Computed values

With RPBE//rev-vdW-DF2, we obtain for the reaction Ni(Me-amd)* + H* → Ni* + HMe-amd* on Ni-terminated δ-Ni2Si(100) (axes b < a < c) (HMe-amd: N,N'-dimethylacetamidine, Me-amd: N,N'-dimethylacetamidinate) (remark: this method puts whole depositions too far uphill) a reaction energy (each species adsorbed separately) of -0.06 eV.